Compound & Case & Functional & Remark & Electric quadrupole coupling constant C_Q of the O-17 nucleus [MHz] & η (EFG) \\
\hline
melt-quenched amorphous InGaZnO$_4$ (quench rate 270 K/ps) & O atom (neighbours Zn at 1.88 Å (which has 4 O), Zn at 1.96 Å (4 O), Zn at 2.00 Å (3 O), Zn at 2.02 Å (4 O); 3.57 Å from the defect) at an O vacancy holding one H (charge -1; as H on metal; the missing O was bonded to 1 In, 1 Ga and 2 Zn; nearest metals Zn at 1.7 Å, Zn at 1.8 Å, Ga at 1.8 Å, In at 2.6 Å and Zn at 3.3 Å) & HSE06 on r2SCAN geometries & such values missed their lab check; a learned potential made the glass; it may ionize in a larger cell; metals trap two of the electrons, and in HSE06 such forms are almost never as stable as charge +1 & 3.68 & 0.49 \\